DFT results

formula & space group & case & functional & cell volume per atom [Å³/atom] \\
\hline
Al4CS4 & Cmc2_1 & - & rMS-RPBEl & 20.3 \\
InLiTe2 & P-3m1 & at p = 4 GPa & DFT-PBEsol & 23.9 \\
NbV3N4 & Pmm2 & - & DFT-PBEsol & 9.0 \\
IrCoLuGe2 & I-4m2 & (001) biaxial strain, ε = -0.75% & r²SCAN+SOC & 16.0 \\
stannite-type ZnCu2GeS4 & - & (001) biaxial strain, ε = -1.5% & DFT-PBEsol & 18.0 \\
Ba2FeAg & R3m & - & DFT-r2SCAN & 39.6 \\
PtSr2O4 & Imma & - & r²SCAN+rVV10 & 15.8 \\
ZnAgMg2Ba & I4mm & - & DFT-PBEsol & 25.3 \\